Simulation summary

At the HSE06@PBE level, the (100) surface of β-Ga2O3 in C2/m (18.2 Å film) shows an ionization potential of 8.40 eV.

According to r²SCAN, 15R-zinc monosulfide (11-20) (5.7 Å slab) has an ionization potential of 6.37 eV. In the lab, ZnS (phase not stated) shows an ionisation energy of 7.5 eV.

According to rev-vdW-DF2, a 2D sheet of NiClI in R3m (1-layer) (remark: doubtful) has an ionization potential of 6.17 eV.

According to PBEsol, a neutral Te vacancy in a sheet of MoSTe (under +1% of biaxial strain in its plane, 36-atom cell) (remark: doubtful) has an ionization potential of 4.46 eV.

At the PBEsol level, K2HgO2 (110) in I4/mmm (8.3 Å slab) shows an ionization potential of 4.21 eV.

At the HSE06 level, a 2D sheet of VCrP2Se8 in C2 (2-layer slab) (remark: doubtful: this k-mesh is coarse for a metal) shows an ionization potential of 5.80 eV.

According to PBEsol, the (11-20) surface of Ca2SbBr in P-6m2 (5.3 Å film) has an ionization potential of 4.25 eV.

At the HSE06 level, a sheet of PbZnO2 in P4mm (1 layer) (remark: doubtful) shows an ionization potential of 4.92 eV.

At the rVV10 level, a 2D sheet of InCr3O4Cl4 in Pmm2 (1-layer) (remark: doubtful) shows an ionization potential of 5.76 eV.

According to PBEsol, wurtzite-derived magnesium germanium nitride (100) (8.2 Å slab) has an ionization potential of 4.91 eV.

According to HSE06, In2GaAs3 (010) in Imm2 (12.6 Å slab) has an ionization potential of 5.15 eV.

According to HSE06@PBE, B1 magnesium selenide (110) (9.7 Å slab) has an ionization potential of 5.42 eV.

According to r2SCAN+D3(BJ), a 2D sheet of BiSbSe3 in R3m (1-layer) (remark: doubtful) has an ionization potential of 5.90 eV.

At the PBE level, the (11-20) surface of α-LiAlO2 in R-3m (9.8 Å film) shows an ionization potential of 5.79 eV.

According to PW91, the (11-20) surface of Zn2SSe in R3m (7.8 Å film) has an ionization potential of 5.91 eV.

According to PBE+D3(BJ), α-quartz germanium(IV) oxide (0001) (9.6 Å slab) has an ionization potential of 8.24 eV.

According to PBEsol, lithium indate (100) in I41/amd (4.3 Å slab) has an ionization potential of 5.55 eV.

According to LDA, the (11-20) surface of InGaAl3As5 in R3m (8.2 Å film) has an ionization potential of 5.39 eV.

At the PBE level, a 2D sheet of SnMgO2 (remark: doubtful) shows an ionization potential of 5.43 eV.

According to PBE, the (010) surface of brookite TiO2 in Pbca (13.9 Å film) has an ionization potential of 7.74 eV. In experiments on TiO2 (anatase, I41/amd), the ionisation energy is 7.3 eV (valence band maximum relative to vacuum).

At the PBEsol level, NaTlGeF6 (110) in F-43m (11.7 Å slab) shows an ionization potential of 7.47 eV.

According to r²SCAN, SnPb2S3 (100) in Immm (8.3 Å slab) has an ionization potential of 4.55 eV.

According to PBEsol, zircon-type hafnium(IV) silicate (110) (11.7 Å slab) has an ionization potential of 7.91 eV.

According to revTPSS, a thin film exposing the (100) face of hafnium(IV) oxide (thickness ≈ 9 Å) has an ionization potential of 5.02 eV.

According to PBE+D3(BJ), a 2D sheet of rhombohedral diantimony tritelluride in R-3m (1-layer) has an ionization potential of 4.89 eV.

According to r²SCAN, the (11-20) surface of AlBNP in P3m1 (7.9 Å film) has an ionization potential of 5.32 eV.

According to HSE06, a 2D sheet of HfTiGe2Te8 in Cm (1-layer) has an ionization potential of 5.14 eV.

According to PBEsol, MnSbS2Br (010) in C2/m (7.6 Å slab) has an ionization potential of 5.17 eV.

According to RPBE+D3, SrPbF4 (11-20) in R-3m (8.3 Å slab) has an ionization potential of 5.98 eV.

At the PBE0@PBE level, baddeleyite-type TaNO (001) (5.1 Å slab) shows an ionization potential of 8.03 eV.

According to PBE, CdSiN2 (11-20) in R3m (9.5 Å slab) has an ionization potential of 5.00 eV.

According to r²SCAN, InGaP2 (11-20) in P3m1 (8.0 Å slab) has an ionization potential of 5.64 eV.